{"formula": "BaMo₃Se₃", "sg": "P6₃/m", "xc": "vdW-DF3-opt1", "calculated VBM–CBM gap [eV]": 0.0}
{"formula": "La₂Cr₂CSi₂", "sg": "I4/mmm", "xc": "DFT (LDA)", "calculated VBM–CBM gap [eV]": 0.0}
{"formula": "(100)-oriented Sc₂MnRh₃ surface", "sg": "Cmmm", "case": "4.4 Å thick", "xc": "PBEsol+DMFT", "calculated VBM–CBM gap [eV]": 0.0}
{"formula": "(010)-oriented ordered Mg₀.₅Hg₀.₅S surface", "sg": "Cm", "case": "6.2 Å thick", "xc": "DFT (PBEsol)", "calculated VBM–CBM gap [eV]": 1.9}
{"formula": "CrSCl", "sg": "P3m1", "case": "two-dimensional structure, 2L", "xc": "evGW0@r2SCAN", "calculated VBM–CBM gap [eV]": 3.3}
{"formula": "(10-10)-oriented Na₃LuCl₆ surface", "sg": "R-3", "case": "8.1 Å thick", "xc": "hybrid DFT (HSE06)", "calculated VBM–CBM gap [eV]": 6.0}
{"formula": "Fe4Co3PtNi2", "sg": "P4mm", "case": "(110) surface, 6.0 Å film", "xc": "hybrid DFT (HSE06)", "calculated VBM–CBM gap [eV]": 0.0}
{"formula": "(001)-oriented ZrTa₅Ru₆ surface", "sg": "P2/m", "case": "20.4 Å thick", "xc": "r2SCAN+SOC", "calculated VBM–CBM gap [eV]": 0.0}
{"formula": "ordered MgHfSb₀.₅As₀.₅", "sg": "Cmcm", "xc": "hybrid DFT (HSE06)", "calculated VBM–CBM gap [eV]": 0.0}
{"formula": "(001)-oriented Cs₂VF₄ surface", "sg": "I4/mmm", "case": "21.9 Å thick", "xc": "vdW-DF-C09", "remark": "not the ground state; doubtful", "calculated VBM–CBM gap [eV]": 0.6}
{"formula": "(10-11)-oriented BaCaBiBr surface", "sg": "R-3m", "case": "9.0 Å thick", "xc": "HISS", "calculated VBM–CBM gap [eV]": 2.2}
{"formula": "Lu₂CAt₂", "sg": "P-3m1", "case": "two-dimensional structure, 3L", "xc": "DFT (LDA)", "calculated VBM–CBM gap [eV]": 0.0}
{"formula": "(110)-oriented Ti₄Ga₅Sn surface", "sg": "P4/m", "case": "13.4 Å thick", "xc": "HSEsol", "calculated VBM–CBM gap [eV]": 0.0}
{"formula": "Sc4Ru2PdGa", "sg": "R-3m", "xc": "hybrid DFT (HSE06)", "calculated VBM–CBM gap [eV]": 0.0}
{"formula": "Al6SbPAs4", "sg": "Cm", "xc": "GW (G0W0@PBE)", "calculated VBM–CBM gap [eV]": 1.8}
{"formula": "BaO₆Cl₂", "sg": "Fdd2", "xc": "hybrid DFT (HSE06)", "calculated VBM–CBM gap [eV]": 7.3}
{"formula": "(11-20)-oriented AgCuF₆ surface", "sg": "R-3", "case": "7.9 Å thick", "xc": "HISS", "calculated VBM–CBM gap [eV]": 2.2}
{"formula": "Nb2CrMo3", "sg": "R-3m", "xc": "HSE12s", "calculated VBM–CBM gap [eV]": 0.0}
{"formula": "(100)-oriented Mg₂LaZn₄ surface", "sg": "I4/mmm", "case": "6.9 Å thick", "xc": "BEEF-vdW", "calculated VBM–CBM gap [eV]": 0.0}
{"formula": "ordered Pb₃SnTe₁.₅S₀.₅Se₂", "sg": "Cm", "xc": "GW (G0W0@r2SCAN)", "calculated VBM–CBM gap [eV]": 0.6}
{"formula": "In₄NP₃", "case": "(11-20) thin film, approximately 10 Å thick, with Sb on the outermost P sites", "xc": "HISS", "calculated VBM–CBM gap [eV]": 1.5}
{"formula": "Pt₂Pd₃Zn₂", "case": "(100) thin film, ~13 Å thick, indexed on the ordered crystal's axes, outermost Pd replaced by Cu", "xc": "hybrid DFT (HSE06)", "calculated VBM–CBM gap [eV]": 0.0}
{"formula": "Ba₂GeAs₂", "sg": "P2₁/c", "xc": "mBEEF", "calculated VBM–CBM gap [eV]": 0.8}
{"formula": "TlAsSe₃", "sg": "P2₁", "xc": "HISS", "calculated VBM–CBM gap [eV]": 1.5}
{"formula": "(100)-oriented LaPt₂Ge surface", "sg": "Pnma", "case": "7.6 Å thick", "xc": "hybrid DFT (HSE06)", "calculated VBM–CBM gap [eV]": 0.0}
{"formula": "Ti8Ir2Ga", "sg": "C2/m", "case": "(110) surface, 8.2 Å film", "xc": "hybrid DFT (HSE06)", "calculated VBM–CBM gap [eV]": 0.0}
{"formula": "FeIr₅", "sg": "Cm", "xc": "hybrid DFT (HSE06)", "calculated VBM–CBM gap [eV]": 0.0}
{"formula": "Sm₂O₂S", "sg": "P-3m1", "xc": "hybrid DFT (HSE06)", "remark": "doubtful", "calculated VBM–CBM gap [eV]": 2.4}
{"formula": "(110)-oriented TiCo₂Al₃ surface", "sg": "P4/mmm", "case": "6.0 Å thick", "xc": "hybrid DFT (HSE06)", "calculated VBM–CBM gap [eV]": 0.0}
{"formula": "ordered Mg₀.₁₂₅Zn₀.₈₇₅Se₀.₁₂₅Te₀.₈₇₅", "sg": "Pmm2", "xc": "optPBE-vdW", "calculated VBM–CBM gap [eV]": 1.1}
{"formula": "(100)-oriented MgPt₅Al₂ surface", "sg": "I4/mmm", "case": "4.0 Å thick", "xc": "DFT (r2SCAN)", "calculated VBM–CBM gap [eV]": 0.0}
{"formula": "(110)-oriented Au₃InSb₂ surface", "sg": "I4/mmm", "case": "5.6 Å thick", "xc": "vdW-DF", "calculated VBM–CBM gap [eV]": 0.0}